Q: What does DFT (PBE) give for neutral Ga_Al in rhombohedral AlGaP2 (No. 160) (28-atom cell, from the pure elements)?
A: The formation energy E_f is 0.13 eV.

Task: estimate the PET-OMat-S (machine-learned potential) result for neutral Ag_Cu in tetragonal AgCuIn2S4 (No. 82) (32-atom cell, from the pure elements).
Answer: formation energy E_f 0.27 eV

Task: estimate the PET-OMAD-S (machine-learned potential) result for neutral v_S (site 2 of 3) in trigonal Cd2S3SeZn2 (No. 156) (32-atom cell, from the pure elements).
Answer: formation energy E_f 2.56 eV

Task: estimate the DFT (PBE) result for neutral Ga_i in trigonal AlAsGa2P2 (No. 156) (24-atom cell, from the pure elements) (remark: doubtful).
Answer: formation energy E_f 3.09 eV

Task: estimate the DFT (r2SCAN) result for neutral Rh_i in monoclinic BaGe4Rh4Sr (No. 12) (30-atom cell, from the pure elements).
Answer: formation energy E_f 1.01 eV

Task: estimate the DFT (LDA) result for neutral Ru_Co in trigonal CoIrRu (No. 156) (27-atom cell, from the pure elements).
Answer: formation energy E_f -0.13 eV

Q: What does PET-OMAD-S (machine-learned potential) give for a neutral Cu vacancy (5-fold site) in SrCu2Sb2 (P4/nmm) (30-atom cell, from the pure elements)?
A: The formation energy E_f is 0.21 eV.

Task: estimate the DFT (PBE) result for neutral Sn_i in monoclinic GeSn (No. 11) (24-atom cell, Sn-rich).
Answer: formation energy E_f 2.09 eV

Q: What does PET-OMat-S (machine-learned potential) give for neutral v_Ni (next to 2 Ag and 10 Ni) in cubic AgNi7 (No. 225) (32-atom cell, Ni-rich)?
A: The formation energy E_f is 1.24 eV.

Q: What does DFT (PBEsol) give for neutral v_P (next to 1 Ga and 3 In) in CuPt-ordered GaInP2 (28-atom cell, from the pure elements)?
A: The formation energy E_f is 2.17 eV.

Q: What does PET-OMat-S (machine-learned potential) give for a neutral Co vacancy in ScCo2 (Fd-3m) (24-atom cell, Co-rich)?
A: The formation energy E_f is 1.99 eV.

Q: What does DFT (PBE) give for a neutral Ge vacancy in a sheet of GeBi2Se2Te2 (28-atom cell, from the pure elements)?
A: The formation energy E_f is 1.42 eV.

Q: What does vdW-DF-C09 give for neutral v_As (site 2 of 2) in orthorhombic Al2As3Ga2Sb (No. 38) (48-atom cell, from the pure elements) (remark: doubtful: it includes the strain energy of another functional's geometry)?
A: The formation energy E_f is 3.19 eV.

Task: estimate the DFT (PBE) result for neutral Te_Bi in a sheet of BiSbSnTe4 (28-atom cell, from the pure elements).
Answer: formation energy E_f 1.29 eV

Task: estimate the DFT (r2SCAN) result for a neutral P interstitial in Na4HgP2 (R-3m) (28-atom cell, from the pure elements).
Answer: formation energy E_f 1.19 eV

Task: estimate the DFT (PBE) result for neutral v_S in monoclinic PdPtS2Se2 (No. 14) (24-atom cell, from the pure elements) (remark: doubtful: it includes the strain energy of another functional's geometry).
Answer: formation energy E_f 2.08 eV

Q: What does DFT (PBEsol) give for a neutral Ge vacancy in Si4C3Ge (Pmm2) (32-atom cell, from the pure elements)?
A: The formation energy E_f is 0.38 eV.

Q: What does LAK give for a neutral Na vacancy in NaAg2 (Fd-3m) (24-atom cell, Na-rich) (remark: doubtful: it includes the strain energy of another functional's geometry)?
A: The formation energy E_f is 0.60 eV.

Q: What does DFT (PBEsol) give for neutral v_Nb (5-fold site) in monoclinic CN3Nb3SiZr2 (No. 8) (30-atom cell, from the pure elements)?
A: The formation energy E_f is 1.71 eV.

Q: What does DFT (r2SCAN) give for a neutral Mo vacancy (site 1 of 2) in MoN (P63/mmc) (32-atom cell, Mo-rich)?
A: The formation energy E_f is 1.18 eV.

Q: What does DFT (PBE) give for neutral Mn_Pd in CsCl-type MnPd (32-atom cell, Pd-rich)?
A: The formation energy E_f is 1.80 eV.

Q: What does revTPSS give for neutral Na_i in orthorhombic AlNaSi (No. 67) (under -1% of biaxial strain in the (110) plane, 24-atom cell, from the pure elements) (remark: doubtful: it includes the strain energy of another functional's geometry)?
A: The formation energy E_f is 1.14 eV.

Q: What does DFT (PBE) give for a neutral Si-on-W antisite in WTi3Si4 (Pmm2) (32-atom cell, from the pure elements)?
A: The formation energy E_f is 0.67 eV.

Task: estimate the rev-vdW-DF2 result for neutral Zr_Hf in trigonal HfSe2Te2Zr (No. 164) (24-atom cell, from the pure elements).
Answer: formation energy E_f -0.21 eV